At the harmonic transition-state theory on r²SCAN+rVV10//rev-vdW-DF2 level, BCl2* → BCl* + Cl* on Ru(0001) already carrying 23.6 × 10¹⁴ B adatoms/cm² (supercell area of 1.02 nm²) (remark: the same calculation in rev-vdW-DF2 missed its lab check on clean surfaces' barriers; the surface itself rearranges; the layer has a lower arrangement that the search missed; the barrier may be too high, as the path starts above the reactants' lowest state; the layer rearranges into a lower form than its reference; the search may have missed a lower arrangement of the layer) shows a log10(k_rev/s⁻¹) at 300 °C, per site at unit coverages of 2.4. At the harmonic transition-state theory on optB88-vdW//rev-vdW-DF2 level, the reaction NH3* + F* → NH2* + HF* on Si-terminated NiSi2(111) (remark: the same calculation in rev-vdW-DF2 missed its lab check on barriers; a lower minimum than the products' lies just after the saddle; no saddle was found on the path) shows a log10(k_rev/s⁻¹) at 300 °C, per site at unit coverages of 13.1. According to harmonic transition-state theory on RPBE//rev-vdW-DF2, the reaction Si2H6* + Cl* → SiH3SiH2* + HCl* on Si-terminated ZrSi2(021) (axes c < a < b) has a log10(k_rev/s⁻¹) at 300 °C, per site at unit coverages of 5.9. At the harmonic transition-state theory on rev-vdW-DF2 level, the reaction MoO(CH2CHCHCH2)* → Mo(CH2CHCHCH2)* + O* on Mo(110) (remark: this method missed its lab check on barriers; no saddle was found on the path) shows a log10(k_rev/s⁻¹) at 300 °C, per site at unit coverages of 7.1. At the harmonic transition-state theory on r²SCAN+rVV10//rev-vdW-DF2 level, decomposition of surface-bound CHC to surface CH and a C adatom on Si-terminated tetragonal MoSi2(112) (remark: the same calculation in rev-vdW-DF2 missed its lab check on barriers; the surface itself rearranges; a much lower path may exist) shows a log10(k_rev/s⁻¹) at 300 °C, per site at unit coverages of -1.1. According to harmonic transition-state theory on optB88-vdW//rev-vdW-DF2, cyclo[CH(SiI3)CHCHCHCH](ads) → Cp(ads) + SiI3(ads) on the Si-terminated (111) surface of C54-TiSi2 (remark: the same calculation in rev-vdW-DF2 missed its lab check on barriers; the surface itself rearranges; a lower path, on which other bonds change too, may exist) has a log10(k_rev/s⁻¹) at 300 °C, per site at unit coverages of -2.1. At the harmonic transition-state theory on r²SCAN+rVV10//rev-vdW-DF2 level, the surface reaction NH3(ads) + F(ads) → NH2(ads) + HF(ads) on W(110) (remark: the same calculation in rev-vdW-DF2 missed its lab check on barriers) shows a log10(k_rev/s⁻¹) at 300 °C, per site at unit coverages of 9.6. At the harmonic transition-state theory on rev-vdW-DF2 level, the RhH(PF3)3* fragmentation step giving RhH(PF3)2* + PF3* on an Rh(111) slab (remark: this method missed its lab check on barriers; a bond is so stretched that an adsorbate may be little more than its pieces; a ligand is bound by another atom than usual; no saddle was found on the path) shows a log10(k_rev/s⁻¹) at 300 °C, per site at unit coverages of 8.0.